DFT results

Within r²SCAN, FeNi5Pt [Imm2] (remark: doubtful: it includes the strain energy of another functional's geometry) is found to have a ΔE_mix vs. Immm FeNi6 and Immm FePt6 of -16.54 meV/atom.